[r2SCAN with HSE06 band edges] beta-silicon nitride [P63/m], silicon on the nitrogen site (Si(N)), 2c position, (x, y, z) = (1/3, 2/3, 0.25) (remark: further charges may be stable): triple donor level (3+/2+) above E_v = 0.26 eV
[r2SCAN with HSE06 band edges] monoclinic Bi2Si2O7 [C2/m], lead substituting for bismuth (Pb(Bi)), in the growth regime where the defect forms most readily: ΔH_f (E_F = E_VBM + E_g/2) = -0.16 eV